According to DFT (r2SCAN), VPtSi [Pnma] has a mean atomic volume of 14.4 A^3/atom.

At the hybrid DFT (HSE06) level, monoclinic KHoW2O8 shows an E_form of -2.58 eV atom⁻¹.

According to r2SCAN+rVV10, Tl2SnTe2 [P-1] (ISPIN = 1) has a mean atomic volume of 33.1 A^3/atom.

At the DFT (r2SCAN) level, stannite-type Cu2ZnSiS4 shows a total magnetic moment per atom of 0.00 μ_B/atom.

According to DFT (r2SCAN), CaFe4B4 [P4_2/n] has a calculated density of 5.35 g/cm3, an energy above the lowest-energy combination of other phases of 37 meV/atom, an E_coh per atom of 5.31 eV atom⁻¹ and a total density of states (TDOS) at E_F of 0.15 per eV per atom.

According to DFT (r2SCAN), KNa2BrF2 [P4/mmm] has a calculated density of 2.76 g/cm3, an energy above the lowest-energy combination of other phases of 39 meV/atom and an E_coh per atom of 3.61 eV atom⁻¹.

According to hybrid DFT (HSE06), RbSbTe2 [R-3m] has a calculated band-gap energy of 1.18 eV.

According to r2SCAN+rVV10, CsCu3TiS4 [C222] has a mean atomic volume of 20.4 A^3/atom.